DFT-r2SCAN predicts that the P–Be complex (P(N)–Be(Ga)) in wurtzite gallium(III) nitride (charge +1, C1 symmetry, local vibrational mode: the 2nd highest of 8) has a fraction of the mode's kinetic energy localized on the defect's Be atom of 0.58, a squared amplitude of the normalised mass-weighted eigenvector on one N atom at a distance of 1.73 Å from the defect Be of 0.10, a mode kinetic energy fraction on N at 1.68 Å from the defect Be atom (higher value of 2 such neighbors) of 0.07, a kinetic energy distribution (KED) fraction for the more weakly contributing of 2 N atoms located 1.68 Å from the defect Be of 0.05 and a tilt of the defect Be atom's oscillation direction away from the c-axis of 53 °.